Task: estimate the r2SCAN result for La$_2$MgNi$_2$ (P4/mbm).
Answer: magnetic moment 0.00 μB/atom

Task: estimate the r2SCAN+rVV10 result for Ca$_3$LaAsTe$_2$Se (R3m).
Answer: magnetic moment 0.00 μB/atom

Q: What does r2SCAN+U give for KFe4Si3O12 (P-1)?
A: The magnetic moment is 0.00 μB/atom.

Q: What does r2SCAN+rVV10 give for NH4Mo3S6·NH3 (P1)?
A: The magnetic moment is 0.00 μB/atom.